Formula  Space group  Case  Method  Surface energy [J/m²]
PtZnBi intermetallic  F-43m, cubic  (110) surface plane  DFT (r2SCAN)  0.66
Tl2CdSnTe4  I-42m  (100) surface  r²SCAN+rVV10  0.31